DFT results

Task: estimate the DFT-PBE result for TaNb₂N₃ (R32, rhombohedral).
Answer: energy of mixing ΔE_mix (reference states: TaN and NbN, both in space group P-6m2) -3.055 meV atom⁻¹